DFT results

* Cu2HgSiSe2S2 (Fmm2): PBEsol+SOC (remark: doubtful: it includes the strain energy of another functional's geometry) energy of mixing from Cu2HgSiS4 and Cu2HgSiSe4 in the I-42m structure 7.069 meV/atom